Calculated properties

When Na₂HgZrSe₄ [P2/m, #10] is calculated with r²SCAN+rVV10, the mh* (∥ b) is 0.23 m_0, the hole effective mass along a is 0.72 m_0 and the effective hole mass along the ab-plane normal is 22 m_0.

When Cu2BrCl3 [C2/m] is calculated with r²SCAN+rVV10, the formation energy relative to the convex hull is 8 meV atom⁻¹, the cohesive energy per atom is 2.98 eV atom⁻¹ and the crystallographic density Dx is 3.93 g/cm³.

When thallic bromide [R3̄, #148] is calculated with r²SCAN+rVV10, the per-atom electron population of the occupied Tl(6s) states is 1.1, the thallium 6s band centre (filled states only, valence band top at zero) is -5.36 eV, the per-atom electron population of the occupied Tl(6p) states is 1.4, the per-atom electron population of the occupied Br(4p) states is 5.2 and the bromine 4p band centre (filled states only, valence band top at zero) is -1.14 eV.

We ran DFT (r2SCAN) on Ca₃IrN₃ [P6₃/m, #176] and found that its E_f is -0.79 eV atom⁻¹.